Simulation summary

Within rev-vdW-DF2 on r²SCAN+rVV10 geometries, Sn single atom + V_S(top) in free-standing 1T-TiS$_{2}$ monolayer (remark: the same calculation in r2SCAN+rVV10 missed its lab check) is found to have an energy of the most strongly bound site measured from the adatom state on the pristine sheet of 0.27 eV.